First-principles data

With GGA-PBE, we obtain for LaAlO3 [P63/mmc] a relative energy E_rel (reference: I4/mcm structure) of 219.4 meV atom⁻¹.
Calculations on cubic NiSc [Pm-3m] (under biaxial strain of +1.5% in the (001) plane) with r²SCAN (remark: without LO-TO splitting) yield a highest Γ-point phonon frequency of 197 cm-1.
With GGA-PBE, we obtain for Sc4Fe2InAl [Pmmm] a longest Fe bond length in the first coordination shell of 2.729 Å.
Calculations on rhombohedral sodium bismuth disulfide [R-3m] (under biaxial strain of -0.8% in the (0001) plane) with LDA yield an atomic volume of 23 Å3/atom.
With r²SCAN, we obtain for orthorhombic HfZrSi2O8 [Pmmm] a mass per unit volume of 6.015 g/cm3, a mean NN distance of 1.891 Å, a unit-cell parameter a of 2.964 Å, a unit cell dimension b of 6.433 Å, a lattice parameter c of 6.572 Å and an average nearest-neighbor distance at the 6-coordinate Zr site of 2.023 Å.
Calculations on tetragonal CoFe2Pt [P4/mmm] (using the RuFe2Pt cell parameters) with AM05 yield a magnetic moment per atom of 0.0 μB per atom.
With rSCAN, we obtain for a 2D sheet of ReSSe a N(E) within ~0.2 eV of E_F of 0.709 states/eV per atom.
Calculations on hexagonal HfTaN2 [P-6m2] with GGA-PBE (remark: without LO-TO splitting) yield a highest Γ-point phonon frequency of 583 cm-1.
With r²SCAN, we obtain for ZnCd3Se4 [P-43m] a ν_H of 0.350, a longitudinal sound speed in the polycrystalline material of 3.800 km/s, a polycrystalline shear wave velocity of 1.824 km/s and a Debye temperature from elastic constants of 203.2 K.
With GGA-PBEsol, we obtain for orthorhombic-I HfO2 [Pbca] (+1.6% biaxial strain in the (100) plane) (remark: doubtful) an E_strain of 5.458 meV atom⁻¹.
In experiments on unstrained Au0.5Pt0.5 (alloy), the band gap is 0 eV (metallic, no gap). Calculations on PtAu [P4/mmm] (+1% biaxial strain in the (110) plane) with GGA-PBE yield a calculated E_g of 0.0 eV.
With GGA-PBEsol, we obtain for monoclinic Ga3PAsSb [Cm] an average nearest-neighbor distance at the 4-coordinate Ga site of 2.486 Å.